Within r2SCAN, VPd5Pt6 (Immm) is found to have a d_NN(Pd–Pt) of 2.69 Å, a d_NN(V–Pt) of 2.69 Å and a d_NN(Pd–Pd) of 2.73 Å.

C14H18ClNO3 (P-1) was studied in HSE06, where its computed minimum direct band gap equals 3.57 eV and its computed band gap including spin-orbit coupling equals 3.53 eV.